Simulation summary

DFT (PBEsol) gives randomly distributed B interstitials in Ti in P6<sub>3</sub>/mmc, #194 (N<sub>defects</sub>/N<sub>sites</sub> = 3.1/100) a shortest B–B distance of 3.32 Å, a closest B···Ti contact of 2.11 Å and a shortest Ti–Ti distance of 2.62 Å. rev-vdW-DF2//r2SCAN+rVV10 predicts that the reaction Ge2H6(g) + H* → GeH3* + GeH4(g) (exchange with a surface group; the molecule's Ge atom gives one of its own H atoms to the leaving group, and takes the surface's) at a surface Ge atom next to Si on H-covered Si(001)-2×1 (2.36 nm² cell) (remark: not checked against measurements) has a barrier height referenced to the adsorbed state of 1.43 eV, a transition state energy with respect to the isolated reactants of 1.09 eV, an E<sub>b</sub>,rev referenced to the adsorbed products of 1.59 eV and a max(E<sub>j</sub> − E<sub>i</sub>) over all states i and later states j of the reaction path, including the desorbed state of 1.43 eV. rev-vdW-DF2//r2SCAN+rVV10 gives the reaction O-H* + Hf(MeCp)2Me2 → O-Hf(MeCp)2Me* + CH4 (Hf(MeCp)2Me2 = dimethylbis(methylcyclopentadienyl)hafnium) at a full inhibitor layer of acetic acid (bound by AcOH + OH* → C2H3O2* + H2O; 6.7 per nm²), less one molecule per cell, on amorphous HfO<sub>2</sub> with 6.7 OH per 100 Å² of surface (1.19 nm² surface unit cell) (remark: not checked against measurements; a surface atom is drawn up, over an unknown barrier; an unconfirmed saddle; one patch of a glass that a learned potential made) a TS energy relative to separated reactants of 0.73 eV, a surface reaction barrier starting from the adsorbed state of 1.43 eV and an increase in TS energy caused by the inhibitor, relative to the uninhibited surface, each at its best site of 1.02 eV. r2SCAN-D4//ωB97X-D3(BJ) predicts that an intermediate of the gas-phase ligand exchange Cu(Me-amd) + SiH3N(CH3)2 → Cu(N(CH3)2) + SiH3N(C(CH3)(NCH3))(CH3) (singlet, with both the old and the new bonds; Me-amd: N,N'-dimethylacetamidinate) (remark: not checked against measurements) has a H<sub>rel</sub> (298 K, separated reactants as zero) of -132.1 kJ mol⁻¹. rev-vdW-DF2 gives CHCHCHCH adsorbed on the Ru (0001) facet (remark: this method missed its lab check) a ΔE<sub>form</sub> (ref. CH<sub>4</sub>(g) and H<sub>2</sub>(g)) of 2.75 eV. LC-ωPBE-D3(BJ)/SMD//B3LYP-D4 with no outer waters gives the conversion of [Zr(OH)<sub>4</sub>(H<sub>2</sub>O)<sub>2</sub>] to [Zr(C<sub>3</sub>H<sub>2</sub>O<sub>4</sub>)(OH)<sub>2</sub>(H<sub>2</sub>O)<sub>3</sub>] in water with uptake of C<sub>3</sub>H<sub>4</sub>O<sub>4</sub> and release of H<sub>2</sub>O (ligand, in any protonation state: malonate) (remark: not checked against measurements, and ωB97M-V/SMD's mean absolute error on binding constants is 8.1 log units) a logarithmic equilibrium constant log K at 25 °C of 9.0. optB88-vdW//rev-vdW-DF2 gives the reaction 2 Ni(acac)2(g) + 1/2 Si2Cl6(g) + 31/2 H2(g) → Ni2Si(s) + 10 C2H4(g) + 3 HCl(g) + 8 H2O(g) (acac: acetylacetonate) (remark: this method missed its lab check, putting depositions too far uphill) an electronic energy change of the reaction, ΔE of 2.45 eV, a reaction free energy at 200 °C with each gas at 1 bar of -0.12 eV, a reaction free energy at 300 °C with each gas at 1 bar of -0.99 eV and a reaction free energy at 400 °C with each gas at 1 bar of -1.81 eV. DFT (PBEsol) gives interstitial hydrogen (H<sub>i</sub>) diffusion in theta-Al<sub>2</sub>O<sub>3</sub> (path: the lowest for long-range travel along one line, charge -1) (remark: not checked against measurements) a lowest eigenvalue of the saddle-point elastic dipole tensor relative to the orientation-averaged ground state (positive for lattice expansion) of -9.1 eV, an intermediate principal value of the saddle-point elastic dipole tensor relative to the orientation-averaged ground state (positive = expansive) of 3.6 eV and a highest principal value of the activation elastic dipole tensor (saddle point minus orientation-averaged ground state, positive for expansion) of 9.2 eV. r2SCAN+rVV10 gives Ti-alloyed polar Pca2₁ HfO<sub>2</sub> with Ti on 6.25% of cation sites ((111) film, ε<sub>xx</sub> = ε<sub>yy</sub> = -3%, single SQS cell (Hf<sub>30</sub>Ti<sub>2</sub>O<sub>64</sub>), lowest unconstrained switching pathway found, 32 f.u. switched) a volume per cation site at the transition state of 31.69 Å^3 and a computed band-gap energy (at the transition state) of 3.50 eV. r2SCAN ΔSCF on r2SCAN+rVV10 geometries predicts that a Cl atom (bonded to Ge of the surface) of the adsorbed product of the step HfCl4 → HfCl3* + Cl* on bare Ge(100) slab with p(2×2) dimer buckling (adsorption density 0.78 nm⁻²) (remark: not checked against measurements; the product may have lower forms) has an E<sub>B</sub>(Cl 2p3/2) − E<sub>B</sub>(Cl 2p3/2, Cl bonded to Hf in HfCl<sub>4</sub> gas) of -3.19 eV, an initial-state contribution to the Cl 2p3/2 core-level shift relative to Cl bonded to Hf in gas-phase HfCl<sub>4</sub> of -1.05 eV and a screening contribution to the Cl 2p3/2 binding energy shift with respect to Cl bound to Hf in gaseous HfCl<sub>4</sub> of -2.14 eV. r2SCAN+rVV10//rev-vdW-DF2 gives the formation of Br* and Si* from SiBr* on Si-terminated TiSi<sub>2</sub>(111) (Strukturbericht C54) (remark: the same calculation in rev-vdW-DF2 missed its lab check) an intrinsic activation energy of the surface step, from the adsorbed reactant of 0.36 eV. rev-vdW-DF2//r2SCAN+rVV10 gives the reaction F(g) → F(surface) on clean p(2×2)-reconstructed Si(100) surface with asymmetric (buckled) dimers after uptake of 10.2 F atoms/nm² (surface unit cell of 1.18 nm²) (remark: r2SCAN+rVV10 missed its lab check on metals; a rebuilt layer, which a real surface needn't reach) a cumulative average reaction energy up to this coverage, starting from zero of -5.58 eV. DFT (r2SCAN) gives Ce-alloyed polar Pca2₁ Hf<sub>0.5</sub>Zr<sub>0.5</sub>O<sub>2</sub> with Ce on 12.5% of cation sites (film orientation (111), -2% biaxial strain, Hf<sub>14</sub>Zr<sub>14</sub>Ce<sub>4</sub>O<sub>64</sub> simulation cell, one quasi-random structure) (remark: not checked against measurements) a mean strain-clamped static permittivity, electronic plus ionic of 25.6, a static relative permittivity ε<sub>r</sub> along the film normal at constant strain of 27.1, a ⟨ε<sub>∞</sub>⟩ of 5.15, a low-frequency dielectric constant along [100], the long axis, at constant strain of 21.7, a clamped static relative permittivity along b of 26.4 and a static dielectric constant parallel to the polarization axis c at constant strain of 28.5. DFT (r2SCAN) gives interstitial silver (Ag<sub>i</sub>) diffusion in ZnO (path: the lowest for long-range travel within one plane, charge +1) (remark: a rival form or path lies close; not checked against measurements) a ΔV<sub>m</sub> (> 0 if the migration barrier rises under compression) of 3.1 Å^3, a rate of change of the diffusion barrier with equibiaxial tensile strain in the (001) plane of -45 meV/% and a strain coefficient of the migration energy under uniaxial tension along [100] of -12 meV/%. r2SCAN+rVV10 gives a two-dimensional α-type In<sub>2</sub>Se<sub>3</sub> monolayer (at -1% biaxial strain, in a form that is polar, but stacked as AbBaC, on the polar form's lattice) (remark: not checked against measurements) a ΔE<sub>tot</sub> w.r.t. the polar polymorph of 8.54 meV per 5-atom cell. rev-vdW-DF2 gives cyclo[C(CH3)(SiI)CHCHCHCH] adsorbed on Si-terminated PtSi(011) (axes b < a < c) (remark: this method missed its lab check) a ΔE<sub>form</sub> (ref. CH<sub>4</sub>(g), SiH<sub>4</sub>(g), HI(g), H<sub>2</sub>(g)) of 3.79 eV. PBEsol + transition-state theory with r2SCAN vibrations predicts that the Cu vacancy on Al-terminated C2/m CuAl(110) (ideal cut, lowest-energy termination, cell with β = 125°) (remark: the same calculation in r2SCAN missed its lab check on pure metals' adatoms; its lowest form is Al vacancy plus Al on Cu's site; a lower path may exist; a lower form of the defect may exist; may depend on the cell's size; this ideal face wouldn't be stable in equilibrium; the path runs obliquely to this direction) has a base-10 logarithm of the defect diffusion coefficient (cm²/s) parallel to [1-10] at 300 °C of -12.4. DFT (PBEsol) predicts that Ruddlesden-Popper-type Sr<sub>3</sub>Ti<sub>2</sub>O<sub>7</sub> with calcium substituting for 2 of the strontium atoms in 2 formula units (lowest arrangement found, stress-free, space group Cc, the ideal Ruddlesden-Popper cell's axes a ≤ b, single domain at 0 K and fixed strain) (remark: the same calculation in r2SCAN+rVV10 missed its lab check; the cell is polar, so this may be a frozen ferroelectric's response) has a smallest principal static dielectric constant ε<sub>s</sub>,min of 29.1, a principal static dielectric constant ε<sub>2</sub> (ε<sub>1</sub> ≤ ε<sub>2</sub> ≤ ε<sub>3</sub>) of 86.1 and an ε<sub>static</sub> (largest eigenvalue) of 92.0. LAK + Boltzmann transport with a constant mean free path predicts that Ba<sub>3</sub>CrN<sub>3</sub> in P6<sub>3</sub>/m, #176 (DFT-r2SCAN optimised crystal structure) (remark: the same calculation in r2SCAN missed its lab check; the structure isn't fully relaxed; so anisotropic that a polycrystal's value can lie far from the mean; numerically unsure, as it hardly conducts in one direction) has a n<sub>H</sub>(295 K) from the magnitude of the mean Hall coefficient of 0.0355 ×10²² cm⁻³. ωB97M-V//ωB97X-D3(BJ) predicts that the gas-phase ion-pair formation e⁻ + SnMe2Br → SnMeBr⁺ + CH3⁻ + e⁻ (remark: not checked against measurements) has a 0 K thermochemical limit for the reaction of 9.77 eV. transition-state theory on RPBE//r2SCAN+rVV10 gives the etch step *Ti + *OH + HCl(g) → *Ti-Cl + H2O(g) (HCl turning OH into H2O, with its Cl going to Ti; once the site has reacted with 1 HCl) on adsorbate-free, TiO<sub>2</sub>-terminated (001) slab of tetragonal SrTiO<sub>3</sub> (surface unit cell of 1.21 nm²) (remark: not checked against measurements; a barrierless path may exist; the barrier may be largely the molecule's release from another site; the products lie above the transition state) a log10 of the rate per empty site in s⁻¹ for gas-phase reactant at 1 Torr crossing the barrier at 600 °C of 2.3, a log10(k/s⁻¹) from the adsorbed state at 25 °C of 6.8, a log10(k/s⁻¹) from the adsorbed state at 250 °C of 9.5 and a log10(k/s⁻¹) from the adsorbed state at 600 °C of 10.9. RPBE//rev-vdW-DF2 predicts that the surface reaction CHC_ads → C2_ads + H_ads on NiSi(010) terminated by both Ni and Si atoms (axis convention b < a < c) (remark: not checked against measurements; the surface itself rearranges) has a reaction energy for separately adsorbed reactants and products of 0.42 eV. a collision-limit estimate on ωB97M(2)//PBE0-D3(BJ) gives the gas-phase reaction PH2(iPr) → PH2 + iPr (remark: not checked against measurements) an upper-limit estimate of log10(k<sub>∞</sub> / s⁻¹) at T = 200 °C of -12.8, an upper-limit estimate of log10(k<sub>∞</sub> / s⁻¹) at T = 300 °C of -7.3 and an upper-limit estimate of log10(k<sub>∞</sub> / s⁻¹) at T = 400 °C of -3.4. LAK on r2SCAN geometries gives a Ga atom (bonded to 4 O; to 5 O without the defect; 2.34 Å from the defect) at an O vacancy holding one H (charge -1; as H on metal; the missing O was bonded to 2 In and 2 Ga; nearest metals Ga at 1.8 Å, Ga at 2.3 Å, In at 2.5 Å, Zn at 3.4 Å and In at 3.5 Å) in amorphous InGaZnO4 (cooled at 270 K/ps) (remark: such values missed their lab check; a learned potential made the glass; the structure isn't a minimum in HSE06; it may ionize in a larger cell; metals trap two of the electrons, and in HSE06 such forms are almost never as stable as charge +1; includes a lasting rearrangement of the glass) a ⁷¹Ga quadrupolar coupling constant C_Q of -22.6 MHz.